First-principles data

Ga4B2P4SbAs (space group C222); DFT (LDA) (remark: doubtful: it includes the strain energy of another functional's geometry); alloy formation enthalpy from the I-4m2 parent compounds Ga₂BP₂As and Ga₂BP₂Sb: 4.881 meV/atom